First-principles data

At the LDA on r²SCAN+rVV10 geometries level, a free-standing (-111) film of 6 cation layers cut from monoclinic (P21/c) HfO2 (bare, doped with 1 Ta for Hf and 1 N for O per 44 Å² cell, dopants in the outermost cation layer) (remark: not checked against measurements) shows a solution energy (taking up monoclinic TaON and giving off monoclinic HfO2) of 0.109 eV per Ta and a Δ(E_vac,near − E_vac,far) on doping (faces near to and far from the dopants) of -0.25 eV.